First-principles data

We ran optB86b-vdW on magnesium cyanamide (MgCN<sub>2</sub>) (space group R-3m) ((11-20) biaxial strain, ε = +2%) and found that its cell volume per atom is 11.2 A^3/atom.

We ran HSEsol on Nd<sub>2</sub>BiO<sub>2</sub> (space group I4/mmm) and found that its computed E<sub>gap</sub> is 0.00 eV.

We ran N12 on BeOsSn (space group I4mm) and found that its G<sub>H</sub> is 115.0 GPa, its Hill Young's modulus E<sub>H</sub> is 284.6 GPa, its elastic constant C<sub>11</sub> is 342.5 GPa, its elastic constant C<sub>12</sub> is 115.3 GPa, its elastic constant C<sub>13</sub> is 115.0 GPa and its elastic constant C<sub>33</sub> is 262.0 GPa.

When Mn5Al (space group P4/mmm) is calculated with GGA-PBEsol, the elastic constant C<sub>13</sub> is 189.9 GPa, the elastic constant C<sub>33</sub> is 285.9 GPa, the elastic constant C<sub>44</sub> is 158.3 GPa, the largest atomic spin magnetic moment is 1.664 μB, the ν<sub>H</sub> is 0.303 and the polycrystalline longitudinal sound velocity is 6.807 km s⁻¹.

We ran GGA-PBEsol on tantalum diphosphide (TaP<sub>2</sub>) (space group C2/m) and found that its ΔE<sub>f</sub> is -0.78 eV atom⁻¹.

We ran r²SCAN on SnSeS (space group I2<sub>1</sub>2<sub>1</sub>2<sub>1</sub>) and found that its highest Γ-point phonon frequency of the simulation cell is 337.1 cm^-1 and its alloy formation enthalpy from the I-42d parent compounds SnSe<sub>2</sub> and SnS<sub>2</sub> is 2.097 meV/atom.

When K<sub>2</sub>InBiCl<sub>6</sub> (space group R3) (+1.12% [11-20]/[0001] shear strain) is calculated with PET-MAD-S 1.6 (machine-learned potential), the strain energy E<sub>s</sub> is 0.132 meV/atom and the shear stress τ is 0.100 GPa.

We ran PET-MAD-S 1.6 (machine-learned potential) on CaHe2HfF6 (space group Fm-3m) and found that its frequency of the lowest Γ-point optical mode (negative values denote imaginary frequencies) is 16.34 cm^-1.

When BaMn<sub>2</sub>BiAs (space group I4mm) is calculated with r²SCAN (remark: not the ground state; doubtful: it relaxed to a cell whose proportions differ from the given one's by over 8%), the elastic constant C<sub>13</sub> is 30.19 GPa, the elastic constant C<sub>33</sub> is 49.99 GPa, the elastic constant C<sub>44</sub> is 18.62 GPa, the largest atomic spin magnetic moment is 4.318 μB, the ν<sub>H</sub> is 0.286 and the polycrystalline longitudinal sound velocity is 3.152 km s⁻¹.

When PtRhAl2 (space group I-4m2) is calculated with HSE (remark: doubtful: it includes the strain energy of another functional's geometry), the ΔE<sub>f</sub> is -1.04 eV atom⁻¹.

We ran PBEsol+D3(BJ) on MgHg2Te3 (space group Imm2) (at 4 GPa) (remark: doubtful: it relaxed to a cell whose proportions differ from the given one's by over 8%; without LO-TO splitting) and found that its highest phonon wavenumber at q = 0 (without LO–TO splitting) is 318 cm^-1.

We ran GGA-PBEsol on Hf<sub>3</sub>Si<sub>2</sub> (space group P4/mbm) ((110) biaxial strain, ε = -2%) and found that its near-Fermi-level density of states (DOS, window half-width ≈ 0.2 eV) is 0.667 states/eV per atom, its strain energy E<sub>s</sub> is 12.64 meV/atom and its average of the two in-plane principal stresses (tension taken as positive) is -6.027 GPa.